DFT results

- ZrNi2 (Fd-3m, No. 227): DFT-LDA DOS near EF (about ±0.4 eV) 1.013 states/eV per atom
- ordered NbS0.5Te1.5, two-dimensional (2D) nanosheet: optB86b-vdW DOS near EF (about ±0.4 eV) 0.698 states/eV per atom
- IrWO5 (Pm, No. 6): r2SCAN meta-GGA DOS near EF (about ±0.4 eV) 0.263 states/eV per atom, largest on-site spin moment 0.001 μB
- C15 Laves phase BaPd2 (Fd-3m, No. 227), Cu incorporated on the Pd sublattice (CuPd), 1 in every 16 substituted: SCAN (remark: doubtful) DOS near EF (about ±0.4 eV) 0.295 states/eV per atom
- W2MoGeSi5 (Cm), neutral Mo-on-W antisite (next to 3 Ge and 7 Si), 27-atom cell: r2SCAN meta-GGA DOS near EF (about ±0.4 eV) 0.110 states/eV per atom
- MoNbS2Se2 (P-6m2, No. 187), neutral Se vacancy (VSe), 24 atoms/cell: vdW-DF-C09 DOS near EF (about ±0.4 eV) 0.319 states/eV per atom
- ordered Sn0.5Ge0.25Si0.25 (P3m1, No. 156), neutral Sn vacancy (VSn) (next to 1 Ge and 3 Sn), 32 atoms/cell: TPSS DOS near EF (about ±0.4 eV) 0.262 states/eV per atom
- Ti5VO10 (Amm2, No. 38): GGA-PBE DOS near EF (about ±0.4 eV) 0.567 states/eV per atom, DOS spin polarization near EF 61.01 %, largest on-site spin moment 1.955 μB
- ZrV2 (I41/amd, No. 141), Hf incorporated on the Zr sublattice (Hf_Zr), doped at 1 in 8, biaxially strained by -1.2% in the (001) plane: r2SCAN meta-GGA DOS near EF (about ±0.4 eV) 1.750 states/eV per atom
- 1T-TiSe2 (P-3m1, No. 164): MS2 DOS near EF (about ±0.4 eV) 0.234 states/eV per atom
- TiTaC2 (R-3m, No. 166): GGA-PBEsol DOS near EF (about ±0.4 eV) 0.285 states/eV per atom
- TiNbB4 (P-3m1, No. 164), neutral B vacancy (VB), 54 atoms/cell: GGA-PBEsol DOS near EF (about ±0.4 eV) 0.218 states/eV per atom